Simulation summary

ClF3 adsorbed on fluorinated monoclinic ZrO2(-111), with 18.0 F per nm², coverage 0.75 per nm², intact by r2SCAN+rVV10 (remark: partly dissociated, with a bond stretched by over 18%; the surface is metastable, as it has a lower form; a bond of the surface opens) -> shortest F-Zr bond length between adsorbate and surface 2.13 angstrom, largest adsorption-induced change in Cl-F bond length 0.317 angstrom